DFT results

Calculations on Se on As's site next to a vacancy of Ga in zinc-blende GaAs (F-43m) (charge -2, atom: Se with 3 Ga at 2.48 Å, part of the defect) with r2SCAN ΔSCF (remark: such values missed their lab check, which had only other elements; one k-point can split like atoms by about 0.3 eV) yield a Se 3d core-level shift with respect to Se_As in the +1 charge state of -1.19 eV, a Se 3d BE shift due to initial-state effects, relative to the Se-on-As defect at q = +1 of -1.27 eV and a final-state component of the Se 3d CLS (vs. Se_As with q = +1) of 0.08 eV.
Calculations on Se_{P}–Mg_{In} in cubic indium(III) phosphide (F4̄3m, cubic) (charge 0, atom: Se with 1 Mg at 2.63 Å and 3 In at 2.70 Å, part of the defect) with r2SCAN ΔSCF (remark: such values missed their lab check, which had only other elements; one k-point can split like atoms by about 0.3 eV) yield a Se 3d core-level shift with respect to Se_P in the +1 charge state of -0.34 eV, a Se 3d BE shift due to initial-state effects, relative to the Se-on-P defect at q = +1 of -0.45 eV and a final-state component of the Se 3d CLS (vs. Se_P with q = +1) of 0.11 eV.